Simulation summary

We ran LDA on M-type lutetium tantalate (space group No. 15) and found that its calculated band gap is 3.97 eV.

We ran BLYP on Sr2ZnO2Cl2 (space group No. 139) and found that its elastic constant C13 is 23.42 GPa, its elastic constant C33 is 40.93 GPa, its elastic constant C44 is 22.21 GPa, its Poisson's ratio (Hill) is 0.252, its aggregate compressional wave velocity VP is 4.429 km/s and its transverse elastic wave velocity in the polycrystal is 2.550 km/s.